First-principles data

HfO2 on Si(001), Hf atom (bonded to 5 O at 1.96 to 2.15 Å; 3.7 Å from the defect's centre; 2.3 Å into the amorphous HfO2 from the interface) at a Si vacancy (charge 0; 0.4 Å into the Si from the interface) in a stack
functional: PBEsol ΔSCF on HSE06 geometries
remark: atoms' shifts narrowly missed their lab check; one small model of the interface; the frozen core made Hf's shifts 21% too large in test molecules
Hf 4f binding energy shift relative to the average inside the defect-free amorphous HfO2: 0.08 eV
initial-state contribution to the Hf 4f core-level shift relative to the mean line position inside defect-free amorphous HfO2: 0.29 eV
Hf 4f CLS, screening part (ref. mean line inside defect-free a-HfO2): -0.21 eV

bilayer of a-HfO2 on top of a-Al2O3, Hf atom (bonded to 1 H at 1.99 Å and 6 O at 2.09 to 2.20 Å; bonded to the added H; 1.4 Å into the amorphous HfO2 from the interface) at an O vacancy with added H (charge -1; 0.3 Å into the amorphous HfO2 from the interface) in a stack
functional: PBEsol ΔSCF on HSE06 geometries
remark: atoms' shifts narrowly missed their lab check; one small model of the interface; includes a wider rearrangement of the stack; the frozen core made Hf's shifts 21% too large in test molecules
Hf 4f core-level shift relative to the same atom in the defect-free structure: -0.43 eV
initial-state contribution to the Hf 4f core-level shift relative to the same atom without the defect: -0.03 eV
contribution of final-state screening to the hafnium 4f XPS shift compared with the same atom without the defect: -0.40 eV

amorphous HfO2 on amorphous In2O3, Hf atom (bonded to 6 O at 2.00 to 2.20 Å; 3.0 Å from the defect's centre; 0.5 Å into the amorphous HfO2 from the interface) at an O vacancy with added N (charge +5; 0.4 Å into the amorphous In2O3 from the interface) in a stack
functional: PBEsol ΔSCF on HSE06 geometries
remark: atoms' shifts narrowly missed their lab check; one small model of the interface; includes a wider rearrangement of the stack; an unsure alignment; atoms move off their sites; the passivant doesn't stay bonded at the defect; a lower structure may be missing; the frozen core made Hf's shifts 21% too large in test molecules
Hf 4f binding energy shift relative to the average inside the defect-free amorphous HfO2: 0.01 eV
initial-state contribution to the Hf 4f core-level shift relative to the mean line position inside defect-free amorphous HfO2: 0.07 eV
Hf 4f CLS, screening part (ref. mean line inside defect-free a-HfO2): -0.06 eV

orthorhombic Hf0.5Zr0.5O2 between TiN(111) electrodes with 5.6 more O per nm², Hf atom (bonded to 6 O at 1.91 to 2.25 Å and 1 Cl at 2.42 Å; bonded to the added Cl; 3.0 Å into the orthorhombic Hf0.5Zr0.5O2 from the electrode's outer plane that the polarization points towards) at Cl on O's site (1.5 Å into the orthorhombic Hf0.5Zr0.5O2 from the electrode's outer plane that the polarization points towards) in a stack
functional: r²SCAN ΔSCF
remark: atoms' shifts narrowly missed their lab check; one small model of the interface; the oxide has a head-to-head domain wall; without the defect, a final state screened by an electron from the metal, up to 1 eV under the poorly screened one; a final state screened by an electron from the metal, up to 1 eV under the poorly screened one; the frozen core made Hf's shifts 21% too large in test molecules
Hf 4f core-level shift relative to the same atom in the defect-free structure: -0.14 eV

bilayer of a-HfO2 on top of a-In3GaZn2O8, Hf atom (bonded to 7 O at 2.05 to 2.52 Å; 4.7 Å from the defect's centre; 0.7 Å into the amorphous HfO2 from the interface) at an O vacancy with added H (charge +3; 1.1 Å into the amorphous In3GaZn2O8 from the interface) in a stack
functional: HSE06 ΔSCF
remark: atoms' shifts narrowly missed their lab check; one small model of the interface; includes a wider rearrangement of the stack; atoms move off their sites; the passivant doesn't stay bonded at the defect; the frozen core made Hf's shifts 21% too large in test molecules
Hf 4f core-level shift relative to the same atom in the defect-free structure: 0.65 eV

non-crystalline HfO2 on top of a single WS2 monolayer, Hf atom (bonded to 5 O at 1.91 to 2.18 Å and 1 Cl at 2.74 Å; bonded to the added Cl; 2.3 Å into the amorphous HfO2 from the interface) at an O dangling bond (backed by two Hf) with Cl in place of the O (charge 0; 1.0 Å into the amorphous HfO2 from the interface) in a stack
functional: HSE06 ΔSCF on HSE06+D3(BJ) geometries
remark: atoms' shifts narrowly missed their lab check; one small model of the interface; the frozen core made Hf's shifts 21% too large in test molecules
Hf 4f core-level shift relative to the same atom in the defect-free structure: -0.02 eV

amorphous HfO2 on amorphous InGaZnO4, Hf atom (bonded to 8 O at 1.99 to 2.49 Å; 2.0 Å from the defect's centre; 5.3 Å into the amorphous HfO2 from the interface) at an O vacancy (charge +2; 3.7 Å into the amorphous HfO2 from the interface) in a stack
functional: PBEsol ΔSCF on HSE06 geometries
remark: atoms' shifts narrowly missed their lab check; one small model of the interface; includes a wider rearrangement of the stack; the frozen core made Hf's shifts 21% too large in test molecules
Hf 4f core-level shift relative to the same atom in the defect-free structure: 0.61 eV
initial-state contribution to the Hf 4f core-level shift relative to the same atom without the defect: 0.66 eV
contribution of final-state screening to the hafnium 4f XPS shift compared with the same atom without the defect: -0.05 eV

bilayer of a-HfO2 on top of a-SiO2, Hf atom (bonded to 6 O at 1.92 to 2.58 Å; 2.2 Å from the defect's centre; 4.7 Å into the amorphous HfO2 from the other interface) at an O vacancy (charge +2; 5.5 Å into the amorphous HfO2 from the interface) in a stack
functional: HSE06 ΔSCF
remark: atoms' shifts narrowly missed their lab check; one small model of the interface; the frozen core made Hf's shifts 21% too large in test molecules
Hf 4f core-level shift relative to the same atom in the defect-free structure: 0.66 eV

o-Hf0.5Zr0.5O2(100) on a-SiO2, Hf atom (bonded to 7 O at 1.99 to 2.61 Å and 1 F at 2.17 Å; bonded to the added F; 0.7 Å into the orthorhombic Hf0.5Zr0.5O2 from the interface) at an O vacancy with added F (charge +1; 0.7 Å into the orthorhombic Hf0.5Zr0.5O2 from the interface) in a stack
functional: HSE06 ΔSCF
remark: atoms' shifts narrowly missed their lab check; one small model of the interface; the alloy is an ordered stand-in; the frozen core made Hf's shifts 21% too large in test molecules
Hf 4f CLS referenced to the mean line inside the orthorhombic Hf0.5Zr0.5O2 without the defect: 1.05 eV